Simulation summary

Crystal, Symmetry, Case, Method, Remark, Isotropic HFCC of ⁸⁹Y [MHz], Axial component b of the ⁸⁹Y hyperfine tensor (where A∥ = a + 2b) [MHz]
monoclinic HfO₂, #14, "Liᵢ-Y_{Hf} complex, charge -1, spin 1/2, about C1 symmetry, nucleus: Y with 7 O at 2.16 to 2.33 Å, part of the defect, 3.51 Å from the atom with the most spin", DD-PBE0 on HSE06 geometries, hardly checked against measurements for such a metal; this charge is never the stable one; the isotropic part lacks core polarization, 0.11, -0.08